1. CsLuS2 (P63/mmc): r2SCAN meta-GGA E_f -2.09 eV atom⁻¹